First-principles data

| formula | space group | system | experiment | method | remark | result |
|---|---|---|---|---|---|---|
| ScNiGa | P-62m | +3% uniaxial strain along [1-100] | - | PET-OMat-S (machine-learned potential) | - | E_strain 5.126 meV/atom; axial stress under uniaxial loading (tensile positive) 3.618 GPa |
| intermetallic FeCo8 | I4/mmm | - | - | PBEsol | - | polycrystalline transverse sound velocity 3.445 km s⁻¹; Debye temperature ΘD from the average sound velocity 523.0 K |
| C8H18N2O4 | C2/m | external pressure of 4.5 GPa | - | HSE12 | - | calculated minimum direct energy gap 6.947 eV |
| Hf2PtNiGe2 (hafnium platinum nickel germanide) | R3m | - | - | PBEsol | - | Debye temperature ΘD from the average sound velocity 320.3 K |
| Fe2PdAl2B2 (iron palladium aluminum boride) | Cmmm | - | - | r²SCAN | - | magnetic moment 0.40 Bohr magnetons per atom |
| PbSiC2 | Pmm2 | in the unit cell of SnSiC2 | - | r²SCAN+rVV10 | doubtful | mean carrier speed at the Fermi energy 7.492 10⁵ m/s |
| NiSi2 | Pnnm | - | NiSi2 (Fm-3m): formation enthalpy = -86.5 kJ/mol (298 K) | LDA | - | ΔEf -0.32 eV/atom |
| bromoform (CHBr3) | P63 | at 3 GPa | - | LDA | - | V/N 18.7 Å³/atom |
| Si7C | Pm | external pressure of 5 GPa | - | v2-sregTM | - | electronic density of states near the Fermi level (within about 0.2 eV) 0.074 states/eV per atom |
| Cu7Ru | Fm-3m | - | - | BEEF-vdW | - | electronic density of states near the Fermi level (within about 0.4 eV) 0.701 states/eV per atom |
| MgZn3Se2Te2 | Cmm2 | - | - | r²SCAN | - | strong-absorption onset (α = 10 μm⁻¹) 3.037 eV; reflectivity R(λ = 589 nm) 23.46 %; RI at 589 nm 2.864; RI at 193 nm 1.998; k at 193 nm 2.077 |
| intermetallic ScTiNi2 | P4/mmm | - | - | PBEsol | - | lattice parameter a 3.020 angstrom; unit-cell parameter c 6.264 angstrom; ρ 6.112 g/cc; average nearest-neighbour interatomic distance 2.588 angstrom |